{"compound": "KCuO", "space_group": "I4/mmm", "system": "+3% biaxial strain in the (001) plane", "method": "HSE06", "frequency of the lowest Γ-point optical mode (negative values denote imaginary frequencies) [cm⁻¹]": 64.90}
{"compound": "wurtsalt N2ZnZr", "method": "PBEsol", "frequency of the lowest Γ-point optical mode (negative values denote imaginary frequencies) [cm⁻¹]": 99.26}
{"compound": "LiH3N3C3O3Cl", "space_group": "R3m, No. 160", "method": "r2SCAN", "frequency of the lowest Γ-point optical mode (negative values denote imaginary frequencies) [cm⁻¹]": 46.99, "⟨ε∞⟩": 2.514, "zero-frequency electronic refractive index (directional average)": 1.585, "Δn (ne − no)": -0.273}
{"compound": "Cu2Ge", "space_group": "Fm-3m, No. 225", "method": "LDA", "frequency of the lowest Γ-point optical mode (negative values denote imaginary frequencies) [cm⁻¹]": 155.8}
{"compound": "FSeZn", "space_group": "C2, No. 5", "system": "+2.4% biaxial strain in (001), no Poisson relaxation", "method": "HSE06", "frequency of the lowest Γ-point optical mode (negative values denote imaginary frequencies) [cm⁻¹]": 66.06}
{"compound": "GeO4Rh", "space_group": "Cmmm, No. 65", "system": "+1% [010] uniaxial strain", "method": "r2SCAN", "frequency of the lowest Γ-point optical mode (negative values denote imaginary frequencies) [cm⁻¹]": 139.2}
{"compound": "BiLiOSe", "space_group": "P4/nmm, No. 129", "system": "(001)-plane biaxial strain: -1.5%", "method": "r²SCAN+D3(BJ)", "frequency of the lowest Γ-point optical mode (negative values denote imaginary frequencies) [cm⁻¹]": 53.08, "⟨ε∞⟩": 7.662, "zero-frequency electronic refractive index (directional average)": 2.768}
{"compound": "In4BAs5", "space_group": "I-4", "method": "MACE-MPA-0 (machine-learned potential)", "frequency of the lowest Γ-point optical mode (negative values denote imaginary frequencies) [cm⁻¹]": 62.42}
{"compound": "BaRh2Sn", "space_group": "R-3m, No. 166", "system": "+0.75% [0001] uniaxial strain", "method": "PET-OMAD-S (machine-learned potential)", "frequency of the lowest Γ-point optical mode (negative values denote imaginary frequencies) [cm⁻¹]": 63.08}
{"compound": "BeO", "space_group": "Pm-3n", "system": "at 5 GPa", "method": "r2SCAN", "frequency of the lowest Γ-point optical mode (negative values denote imaginary frequencies) [cm⁻¹]": 330.9, "directionally averaged lattice thermal conductivity κL at room temperature [W/m·K]": 67.85, "κl,avg (300 K, no isotope scattering) [W/m·K]": 68.00, "lab value": "BeO (alpha, P63mc) at ambient pressure: thermal conductivity 2.72 W/(cm K), or 272 W/(m K) (300 K)"}
{"compound": "KCaBr3", "space_group": "Cmcm", "system": "-1.5% biaxial strain in the (001) plane", "method": "PET-OMat-S (machine-learned potential)", "frequency of the lowest Γ-point optical mode (negative values denote imaginary frequencies) [cm⁻¹]": 38.01}
{"compound": "C2F6S", "space_group": "P21/m", "system": "at 4 GPa", "method": "HSE06+D3(BJ)", "frequency of the lowest Γ-point optical mode (negative values denote imaginary frequencies) [cm⁻¹]": 35.78}
{"compound": "HfMo2O8 (hafnium molybdate)", "space_group": "P-3m1, No. 164", "system": "-3.6% biaxial strain in (0001), no Poisson relaxation", "method": "HSE06+D3", "frequency of the lowest Γ-point optical mode (negative values denote imaginary frequencies) [cm⁻¹]": -59.97}
{"compound": "Cl2Fe2OS2Sr2", "space_group": "I4/mmm, No. 139", "system": "-2% [001] uniaxial strain", "method": "r2SCAN", "frequency of the lowest Γ-point optical mode (negative values denote imaginary frequencies) [cm⁻¹]": 62.53}
{"compound": "LaPdCuZn", "space_group": "R3m", "system": "-3.6% biaxial strain in the (11-20) plane, other dimensions held", "method": "HSE06", "frequency of the lowest Γ-point optical mode (negative values denote imaginary frequencies) [cm⁻¹]": 88.04}
{"compound": "CdHgSe2", "space_group": "P3m1, No. 156", "method": "r2SCAN", "frequency of the lowest Γ-point optical mode (negative values denote imaginary frequencies) [cm⁻¹]": 19.10}